- gaseous SiF3(acac), name: (acetylacetonato)trifluorosilane: G0W0@ωB97X-D3(BJ)//ωB97X-D3(BJ) (remark: not checked against measurements) ionization energy of occupied level 20, counted from the highest, degenerate levels grouped 20.6 eV, ionization energy of occupied level 21, counted from the highest, degenerate levels grouped 21.1 eV, ionization energy of occupied level 22, counted from the highest, degenerate levels grouped 23.8 eV, ionization energy of occupied level 23, counted from the highest, degenerate levels grouped 25.1 eV, ionization energy of occupied level 24, counted from the highest, degenerate levels grouped 26.1 eV, ionization energy of occupied level 25, counted from the highest, degenerate levels grouped 32.8 eV
- gaseous Bi(NMe2)3, name: tris(dimethylamido)bismuth: G0W0@ωB97X-D3(BJ)//ωB97X-D3(BJ) (remark: not checked against measurements) ionization energy of occupied level 20, counted from the highest, degenerate levels grouped 27.0 eV
- gaseous Mg(iPr-amd)2, name: bis(N,N'-diisopropylacetamidinato)magnesium: G0W0@ωB97X-D3(BJ)//ωB97X-D3(BJ) (remark: not checked against measurements) ionization energy of occupied level 20, counted from the highest, degenerate levels grouped 19.8 eV, ionization energy of occupied level 21, counted from the highest, degenerate levels grouped 22.1 eV, ionization energy of occupied level 22, counted from the highest, degenerate levels grouped 23.1 eV, ionization energy of occupied level 23, counted from the highest, degenerate levels grouped 23.2 eV, ionization energy of occupied level 24, counted from the highest, degenerate levels grouped 24.6 eV, ionization energy of occupied level 25, counted from the highest, degenerate levels grouped 26.4 eV